VTi₃S₈ (space group Immm, No. 71); HSE06 (remark: doubtful: it includes the strain energy of another functional's geometry); mixing energy relative to TiS₂ and VS₂ in the P42/mnm structure: -25.18 meV/atom